{"formula": "aluminium nitride", "case": "complex formed by zirconium substituting for aluminum and gallium substituting for aluminum (Zr_Al–Ga_Al), charge 0, spin 1/2, about Cs symmetry, nucleus: Al with 4 N at 1.87 to 1.92 Å, 3.0 Å from the atom with the most spin", "xc": "PBEsol on HSE06 geometries", "²⁷Al CQ [MHz]": -2.61, "net spin within the atom's Voronoi cell [electrons]": 0.016}
{"formula": "θ-Al2O3", "sg": "C2/m", "case": "N on O's site next to a vacancy of Al, charge +1, spin 1/2, on the Al site with 4 O at a mean 1.77 Å and the O site with 3 Al at a mean 1.83 Å, about C1 symmetry, nucleus: Al with 6 O at 1.83 to 2.00 Å, 2.7 Å from the atom with the most spin", "xc": "hybrid DFT (HSE06)", "²⁷Al CQ [MHz]": 3.86, "EFG asymmetry (Vxx − Vyy)/Vzz": 0.71, "net spin within the atom's Voronoi cell [electrons]": 0.015, "s-projected spin magnetization within the atom's PAW sphere [electrons]": 0.004, "p contribution to the site's PAW-sphere spin magnetisation [electrons]": 0.006, "integrated d spin density inside the atomic PAW sphere [electrons]": 0.003}